Within r2SCAN meta-GGA, CaFeBiHfO₆ (R3) (remark: not the ground state) is found to have a harmonic average of the effective mass of holes over crystal directions of 1.835 m_0, a highest Γ-point phonon frequency of the simulation cell of 651.8 cm^-1, a largest on-site spin moment of 4.004 μ_B and a mixing enthalpy with respect to R3 CaBi₂HfO₆ and R3 CaFe₂HfO₆ of 21.67 meV/atom.
TiRhAs (F4̄3m) was studied in DFT-LDA, where its harmonic average of the effective mass of holes over crystal directions equals 0.594 m_0, its G_VRH equals 60.79 GPa, its Young's modulus (Voigt–Reuss–Hill average) equals 164.2 GPa, its elastic stiffness c11 equals 239.9 GPa and its elastic stiffness c12 equals 155.5 GPa.
BeCd4Se5 (I-4) was studied in r2SCAN meta-GGA, where its harmonic average of the effective mass of holes over crystal directions equals 0.293 m_0.
Fr2AgBiBr2Cl4 (I4/mmm) was studied in r2SCAN meta-GGA, where its harmonic average of the effective mass of holes over crystal directions equals 0.397 m_0 and its highest Γ-point phonon frequency of the simulation cell equals 248.1 cm^-1.